compound, space group, method, remark, energy of formation [eV per atom], experiment
In3BN3P, No. 156, HSE06, doubtful: it includes the strain energy of another functional's geometry, 0.0, -
ScAsO4, Cmmm, MACE-MPA-0 (machine-learned potential), -, -2.3, -
orthorhombic AgCNS, -, r2SCAN, -, 0.2, "AgCNS (thiocyanate, C2/c): formation enthalpy = 21 kcal/mol, or 0.228 eV/atom (298 K)"
KSbTe2, No. 99, HSE06, -, -0.5, -
MgPtCuGa, F-43m, RPA@r2SCAN, -, -0.5, -
RbSnGaF6, P1, PBEsol, -, -2.6, -
ScHf4N4, No. 87, PET-OMat-S (machine-learned potential), -, -1.7, -
HfZr3C2As2, No. 156, r2SCAN+rVV10, doubtful: it includes the strain energy of another functional's geometry, -1.2, -
MgMo2Rh3, P4/mmm, r2SCAN, -, -0.3, -
antiperovskite Cr3PtN, -, PBEsol, not the ground state; doubtful, -0.4, -
PbCd4Te4Se, No. 44, r2SCAN, -, -0.5, -
H2Mg2O3, P-3m1, rVV10, -, -2.1, -
YScCuIn, No. 216, SevenNet-l3i5 (machine-learned potential), -, -0.3, -
Na2Cu2ZrSe4, No. 12, SevenNet-0 (machine-learned potential), -, -0.9, -
Ta2WSnSe8, P3m1, rVV10, -, -0.4, -
Ga2B2AsPSb2, No. 5, revTPSS, doubtful: it includes the strain energy of another functional's geometry, 0.1, -